Calculated properties

When Pt2Pd4Fe2V [C2/m] is calculated with DFT (PBEsol) (remark: doubtful), the net magnetization is 0.6 μ_B/atom. We ran PET-OMat-S (machine-learned potential) on the PtTa (100) surface [Pmma] (16.1 Å thick) and found that its surface energy per unit area is 2.0 J m⁻². We ran r2SCAN+D3(BJ) on the Ge_Ga defect in GaIn5TeSe5 [P3m1] (1 out of 4) (remark: doubtful: the moment doesn't fit the electron count, so bands are partly filled on this k-mesh) and found that its net magnetic moment of the simulation cell (spin only) is 0.556 μ_B and its maximum site-projected spin moment is 0.111 μ_B. When the Ti_Nb defect in PdFe2Nb8Sb4 [C2] (1 out of 16) is calculated with PET-OMAD-S (machine-learned potential) (remark: doubtful), the substitution energy E_sub is -0.4 eV. We ran N12 on Zn4CdO5 [I-4] and found that its average electron effective mass is 0.15 m0. We ran DFT-LDA on a (10-11) thin film of Pt4Co (roughly 7 Å in thickness, corresponding to a {733} face of the cubic parent) and found that its work function φ is 5.9 eV. We ran HSE06 hybrid DFT on the Zr3HfCN3 (110) surface [P4mm] (4.6 Å thick) and found that its work function φ is 2.2 eV. When the (001) surface of Ti5Ru6As [Immm] (12.9 Å film) is calculated with DFT (PBEsol), the work function φ is 4.7 eV. We ran r2SCAN meta-GGA on Nb2Ti2PbBa3O12 [I4mm] and found that its near-Fermi-level density of states (DOS, window half-width ≈ 0.4 eV) is 0.231 states/eV per atom and its mixing energy relative to Pb2TiNbO6 and Ba2TiNbO6 in the P4/mmm structure is -4.001 meV per atom. We ran r2SCAN meta-GGA on L21 AlCo2Ta (remark: doubtful) and found that its spin polarization ratio near the Fermi energy is 97.74 %. We ran DFT-LDA on the Bi_Te defect (site 1 of 4) in Mo2WNbTe8 [P-6m2] (1 out of 32) (remark: doubtful: the cells may differ in a second way, such as a distortion that only some of them made, so their differences needn't come from the stated change) and found that its near-Fermi-level density of states (DOS, window half-width ≈ 0.4 eV) is 0.387 states/eV per atom. We ran r2SCAN meta-GGA on the (001) surface of Zr2MoSi6 [C222] (20.0 Å film) and found that its average distance from each atom to its closest neighbor is 2.575 Å, its z_max − z_min of the slab's atomic positions is 18.07 Å and its minimum nearest-neighbour distance is 2.517 Å. When the Al_Be defect in BeNaP [P-6m2] (12.5% Al substitution) is calculated with TASK (remark: doubtful), the net magnetic moment of the simulation cell (spin only) is 0.444 μ_B and the maximum site-projected spin moment is 0.051 μ_B. We ran DFT (PBEsol) on Pt2IrLa3 [C2/m] and found that its near-Fermi-level density of states (DOS, window half-width ≈ 0.4 eV) is 0.589 states/eV per atom. We ran r2SCAN+SOC on the Zn_Ga defect in Ga2Cu3Ca2 [C2/m] (1 out of 8) (remark: doubtful: it includes the strain energy of another functional's geometry) and found that its substitution energy E_sub is 0.5 eV. When V4SO7 [Imm2] (small pair separation) is calculated with OFR2, the near-Fermi-level density of states (DOS, window half-width ≈ 0.4 eV) is 0.409 states/eV per atom, the spin polarization ratio near the Fermi energy is 79.12 %, the net magnetic moment of the simulation cell (spin only) is 6.002 μ_B and the maximum site-projected spin moment is 1.509 μ_B.